crystal & symmetry & functional & remark & magnetization M [μ_B/atom] \\
\hline
CuTa2Se4 & Pm & PBE & - & 0.0 \\
Al$_3$Pd$_4$Li & Im$\bar{3}$m & r2SCAN & - & 0.0 \\
NbAgRb$_2$Te$_4$ & Fddd & r²SCAN+rVV10 & - & 0.0 \\
cubic K3Bi & Fm-3m & r2SCAN & - & 0.0 \\
Ga$_2$O$_3$ & P$\bar{3}$m1 & HSE06 & - & 0.0 \\
Rb2U2O7 & P21/c & r2SCAN & - & 0.0 \\
LaB2C4 & Cmmm & PBE & - & 0.0 \\
BiNi$_2$Lu$_2$ & Cmmm & r2SCAN & - & 0.0 \\
WThN$_3$ & Pm$\bar{3}$m & r²SCAN+rVV10 & - & 0.0 \\
MgBiI$_2$ & R$\bar{3}$m & rev-vdW-DF2 & - & 0.0 \\
ZnAu2O4 & I41/a & r2SCAN & - & 0.0 \\
AlW$_2$VC$_2$ & P6$_3$/mmc & r2SCAN & - & 0.0 \\
Ra2PdZrO6 & R-3m & r2SCAN & - & 0.0 \\
MnMo$_2$B$_4$ & Immm & r2SCAN & - & 0.0 \\
CuYCaAs$_2$ & R3m & r2SCAN & - & 0.0 \\
Nd2Ti2O5Se2 & I4/mmm & r2SCAN & 4f moments left out & 0.0 \\